Computed values

HSE run on zinc-blende BN, Mn_B center, charge -1, spin 5/2, about Td symmetry, nucleus: B with 4 N at 1.56 to 1.57 Å, 4.42 Å from the atom with the most spin, mean of 12 alike (remark: in a test radical the isotropic part was over 25% off the all-electron value) finished: isotropic hyperfine parameter a for ¹¹B = 0.02 MHz, ¹¹B anisotropic hyperfine constant b (A∥ = a + 2b) = 0.27 MHz